Simulation summary

Formula & Space group & Theory & Remark & Result \\
\hline
the gas-phase oxidative addition IrCl(CO)3 + HCl → IrHCl2(CO)3 & - & ωB97X-D3(BJ) & - & atomic charge of Ir in the first reactant from Hirshfeld population analysis 0.00 e; reacting Cl-H bond distance in reactant 2 1.28 angstrom; Mayer bond order (MBO) of the reactive Cl–H bond in the second reactant 0.99; Cl Hirshfeld charge (reactant 2) -0.13 e \\
Au3Cd & Pm-3m & r2SCAN meta-GGA & not checked against measurements & percentage Au s character of the projected density of states at the Fermi level 36 %; Au-p fraction of the projected DOS at the Fermi energy 22 %; Au d-state weight in the summed PDOS at E$_F$ 24 %; percentage Cd s character of the projected density of states at the Fermi level 9 %; Cd-p fraction of the projected DOS at the Fermi energy 9 % \\